Calculated properties

amorphous phase of In-Ga-Zn-O with 5:1:6 cation stoichiometry, In atom (neighbours O at 2.13, 2.15, 2.15, 2.19 and 2.21 Å; nearest metal In at 3.29 Å; 5.07 Å from the defect) at an O vacancy holding one H (charge 0; as H on metal; the missing O was bonded to 1 In, 1 Ga and 1 Zn; nearest metals Ga at 2.0 Å, In at 2.1 Å, Zn at 2.5 Å, Zn at 3.3 Å and Zn at 3.7 Å) by r2SCAN meta-GGA (remark: a learned potential made the glass; it may ionize in a larger cell; this form is never the stable one in HSE06) => net s spin on the atom (in its PAW sphere) 0.002 electrons, net p spin on the atom (in its PAW sphere) 0.001 electrons, net d spin on the atom (in its PAW sphere) 0.000 electrons
amorphous Ga2O3, Ga atom (neighbours O at 1.93, 1.94, 1.95 and 2.09 Å; nearest metal Ga at 2.97 Å; 1.82 Å from the defect) with the most spin in its sphere at an O vacancy holding one H (charge 0; as H on metal; the missing O was bonded to 3 Ga; nearest metals Ga at 1.6 Å, Ga at 1.8 Å, Ga at 2.3 Å, Ga at 3.3 Å and Ga at 3.7 Å) by LAK on r2SCAN geometries (remark: a learned potential made the glass; this form is never the stable one in HSE06) => net s spin on the atom (in its PAW sphere) 0.148 electrons, net p spin on the atom (in its PAW sphere) 0.093 electrons, net d spin on the atom (in its PAW sphere) 0.007 electrons
low-density a-InGaZnO₄ (ρ = 5.24 g/cm³), H atom (neighbours Ga at 1.53 Å (which has 3 O), Zn at 2.08 Å (3 O); nearest O at 2.12 and 2.71 Å) at an O vacancy with one H 3.9 Å away (charge 0; as H on metal; the missing O was bonded to 1 In, 2 Ga and 1 Zn; the metals nearest to the vacant site are In at 2.0 Å, Zn at 2.3 Å, Zn at 2.4 Å, In at 2.6 Å and Zn at 3.5 Å) by LAK on r2SCAN geometries (remark: a learned potential made the glass; it may ionize in a larger cell; this form is never the stable one in HSE06) => net s spin on the atom (in its PAW sphere) 0.003 electrons
amorphous Ga-Zn oxide (Ga:Zn = 1:5), O atom (neighbours Ga at 1.91 Å (which has 3 O), Zn at 1.92 Å (3 O), Zn at 2.04 Å (4 O), Zn at 2.33 Å (5 O); 3.12 Å from the defect) at an O vacancy holding one H (charge 0; as H on metal; the missing O was bonded to 1 Ga and 2 Zn; nearest metals Ga at 1.8 Å, Zn at 1.9 Å, Zn at 1.9 Å, Zn at 3.2 Å and Zn at 3.3 Å) by HSE06 on r2SCAN geometries (remark: a learned potential made the glass; it may ionize in a larger cell; this form is never the stable one in HSE06) => net s spin on the atom (in its PAW sphere) 0.011 electrons, net p spin on the atom (in its PAW sphere) 0.059 electrons
amorphous In-Ga-Zn oxide (In:Ga:Zn = 1:4:1), Zn atom (neighbours O at 1.92, 1.98 and 2.03 Å; nearest metal Ga at 2.62 Å; 2.28 Å from the defect) at an O vacancy holding one H (charge 0; as H on metal; the missing O was bonded to 1 In, 1 Ga and 1 Zn; nearest metals Zn at 2.3 Å, Ga at 2.4 Å, In at 2.6 Å, Ga at 2.9 Å and Zn at 3.1 Å) by r2SCAN meta-GGA (remark: a learned potential made the glass; this form is never the stable one in HSE06) => net s spin on the atom (in its PAW sphere) 0.045 electrons, net p spin on the atom (in its PAW sphere) 0.047 electrons, net d spin on the atom (in its PAW sphere) 0.012 electrons
gallium zinc oxide (amorphous, 1 Ga per 1 Zn), Ga atom (neighbours O at 1.82, 1.93 and 1.95 Å; nearest metal Ga at 2.87 Å; 1.9 Å from the defect) with the most spin in its sphere at an O vacancy holding one H (charge 0; as H on metal; the missing O was bonded to 1 Ga and 3 Zn; nearest metals Zn at 1.8 Å, Zn at 1.9 Å, Ga at 1.9 Å, Ga at 2.9 Å and Zn at 3.0 Å) by r2SCAN meta-GGA (remark: a learned potential made the glass; it may ionize in a larger cell; this form is never the stable one in HSE06) => net s spin on the atom (in its PAW sphere) 0.184 electrons, net p spin on the atom (in its PAW sphere) 0.111 electrons, net d spin on the atom (in its PAW sphere) 0.001 electrons
amorphous In-Ga-Zn oxide (In:Ga:Zn = 1:2:1), O atom (neighbours Ga at 1.92 Å (which has 4 O), In at 2.23 Å (4 O), In at 2.23 Å (6 O); 3.18 Å from the defect) at an O vacancy with one H 3.8 Å away (charge 0; as H on metal; the missing O was bonded to 1 In and 2 Ga; the metals nearest to the vacant site are In at 1.5 Å, Ga at 1.8 Å, Zn at 2.3 Å, Ga at 2.8 Å and Zn at 3.7 Å) by HSE06 on r2SCAN geometries (remark: a learned potential made the glass; this form is never the stable one in HSE06) => net s spin on the atom (in its PAW sphere) 0.005 electrons, net p spin on the atom (in its PAW sphere) 0.086 electrons
amorphous In-Ga-Zn oxide (In:Ga:Zn = 2:1:1), In atom (neighbours O at 2.04, 2.10, 2.13, 2.16 and 2.23 Å; nearest metal In at 3.04 Å; 4.28 Å from the defect) at an O vacancy (charge +1; the missing O was bonded to 2 In, 1 Ga and 1 Zn; nearest metals Ga at 2.2 Å, Zn at 2.2 Å, In at 2.4 Å, In at 2.7 Å and In at 3.2 Å) by LAK on r2SCAN geometries (remark: a learned potential made the glass; this form is never the stable one in HSE06) => net s spin on the atom (in its PAW sphere) 0.001 electrons, net p spin on the atom (in its PAW sphere) 0.000 electrons, net d spin on the atom (in its PAW sphere) 0.000 electrons
gallium zinc oxide (amorphous, 5 Ga per 1 Zn), Zn atom (neighbours O at 1.93, 1.99, 2.00, 2.18 and 2.33 Å; nearest metal Ga at 2.97 Å; 5.13 Å from the defect) at an O vacancy (charge +1; the missing O was bonded to 3 Ga; nearest metals Ga at 1.9 Å, Ga at 2.1 Å, Ga at 2.9 Å, Ga at 3.0 Å and Zn at 3.5 Å) by LAK on r2SCAN geometries (remark: a learned potential made the glass; this form is never the stable one in HSE06) => net s spin on the atom (in its PAW sphere) 0.003 electrons, net p spin on the atom (in its PAW sphere) 0.002 electrons, net d spin on the atom (in its PAW sphere) 0.002 electrons
indium zinc oxide (amorphous, 1 In per 1 Zn), In atom (neighbours O at 2.06, 2.14, 2.21, 2.25 and 2.26 Å; nearest metal Zn at 3.01 Å; 3.97 Å from the defect) at an O vacancy with one H 2.7 Å away (charge 0; as H on metal; the missing O was bonded to 2 In and 1 Zn; the metals nearest to the vacant site are In at 1.7 Å, Zn at 2.1 Å, In at 2.2 Å, In at 3.1 Å and Zn at 3.7 Å) by r2SCAN meta-GGA (remark: a learned potential made the glass; this form is never the stable one in HSE06) => net s spin on the atom (in its PAW sphere) 0.002 electrons, net p spin on the atom (in its PAW sphere) 0.002 electrons, net d spin on the atom (in its PAW sphere) 0.001 electrons
indium gallium oxide (amorphous, 2 In per 1 Ga), O atom (neighbours Ga at 1.87 Å (which has 3 O), In at 2.14 Å (5 O), In at 2.25 Å (5 O), In at 2.33 Å (6 O); 2.59 Å from the defect) at an O vacancy (charge +1; the missing O was bonded to 2 In and 1 Ga; nearest metals Ga at 1.8 Å, In at 2.1 Å, In at 2.3 Å, In at 3.2 Å and Ga at 3.3 Å) by LAK on r2SCAN geometries (remark: a learned potential made the glass; the structure isn't a minimum in HSE06; it may ionize in a larger cell; this form is never the stable one in HSE06) => net s spin on the atom (in its PAW sphere) 0.007 electrons, net p spin on the atom (in its PAW sphere) 0.052 electrons
indium gallium oxide (amorphous, 1 In per 5 Ga), O atom (neighbours Ga at 1.86 Å (which has 5 O), Ga at 1.91 Å (4 O), Ga at 1.97 Å (6 O); 2.93 Å from the defect) at an O vacancy with one H 3.3 Å away (charge 0; as H on metal; the missing O was bonded to 3 Ga; the metals nearest to the vacant site are Ga at 1.4 Å, Ga at 1.8 Å, Ga at 2.2 Å, Ga at 3.2 Å and Ga at 3.6 Å) by LAK on r2SCAN geometries (remark: a learned potential made the glass; this form is never the stable one in HSE06) => net s spin on the atom (in its PAW sphere) 0.005 electrons, net p spin on the atom (in its PAW sphere) 0.066 electrons
indium zinc oxide (amorphous, 2 In per 1 Zn), In atom (neighbours O at 2.08, 2.14, 2.14, 2.19, 2.26 and 2.33 Å; nearest metal Zn at 3.04 Å; 3.87 Å from the defect) at an O vacancy with one H 3.1 Å away (charge 0; as H on metal; the missing O was bonded to 3 In and 1 Zn; the metals nearest to the vacant site are In at 1.8 Å, In at 2.2 Å, In at 2.2 Å, In at 3.4 Å and In at 3.5 Å) by LAK on r2SCAN geometries (remark: a learned potential made the glass; the structure isn't a minimum in HSE06; this form is never the stable one in HSE06) => net s spin on the atom (in its PAW sphere) -0.001 electrons, net p spin on the atom (in its PAW sphere) -0.001 electrons, net d spin on the atom (in its PAW sphere) 0.000 electrons
amorphous In-Ga-Zn oxide (In:Ga:Zn = 1:1:4), Zn atom (neighbours O at 2.01, 2.05 and 2.13 Å; H at 1.64 Å; nearest metal Zn at 2.79 Å; 1.64 Å from the defect) at an O vacancy with one H 2.3 Å away (charge 0; as H on metal; the missing O was bonded to 1 In and 3 Zn; the metals nearest to the vacant site are Zn at 1.7 Å, Zn at 1.8 Å, Zn at 1.8 Å, In at 2.3 Å and Ga at 3.6 Å) by HSE06 on r2SCAN geometries (remark: a learned potential made the glass; it may ionize in a larger cell; this form is never the stable one in HSE06) => net s spin on the atom (in its PAW sphere) -0.004 electrons, net p spin on the atom (in its PAW sphere) 0.008 electrons, net d spin on the atom (in its PAW sphere) 0.016 electrons
amorphous In-Ga-Zn oxide (In:Ga:Zn = 1:3:6), O atom (neighbours Ga at 1.90 Å (which has 3 O), Zn at 1.97 Å (4 O), Zn at 2.09 Å (5 O), Zn at 2.20 Å (4 O); 2.43 Å from the defect) at an O vacancy with one H 2.3 Å away (charge 0; as H on metal; the missing O was bonded to 1 Ga and 2 Zn; the metals nearest to the vacant site are Ga at 1.7 Å, Zn at 1.8 Å, Zn at 2.2 Å, Zn at 2.6 Å and Ga at 3.2 Å) by HSE06 on r2SCAN geometries (remark: a learned potential made the glass; this form is never the stable one in HSE06) => net s spin on the atom (in its PAW sphere) 0.001 electrons, net p spin on the atom (in its PAW sphere) 0.032 electrons
a-In₂O₃, O atom (neighbours In at 2.10 Å (which has 4 O), In at 2.14 Å (6 O), In at 2.17 Å (5 O), In at 2.52 Å (6 O); 2.51 Å from the defect) at an O vacancy with one H 3.3 Å away (charge 0; as H on metal; the missing O was bonded to 3 In; the metals nearest to the vacant site are In at 1.6 Å, In at 2.1 Å, In at 2.4 Å, In at 3.1 Å and In at 3.8 Å) by r2SCAN meta-GGA (remark: a learned potential made the glass; this form is never the stable one in HSE06) => net s spin on the atom (in its PAW sphere) 0.007 electrons, net p spin on the atom (in its PAW sphere) 0.056 electrons
indium zinc oxide (amorphous, 5 In per 1 Zn), In atom (neighbours O at 2.04, 2.06, 2.09 and 2.28 Å; nearest metal Zn at 3.19 Å; 1.94 Å from the defect) at an O vacancy with one H 2.3 Å away (charge 0; as H on metal; the missing O was bonded to 3 In; the metals nearest to the vacant site are In at 1.9 Å, In at 2.1 Å, In at 2.2 Å, In at 2.9 Å and In at 3.3 Å) by LAK on r2SCAN geometries (remark: a learned potential made the glass; it may ionize in a larger cell; this form is never the stable one in HSE06) => net s spin on the atom (in its PAW sphere) 0.040 electrons, net p spin on the atom (in its PAW sphere) 0.037 electrons, net d spin on the atom (in its PAW sphere) 0.009 electrons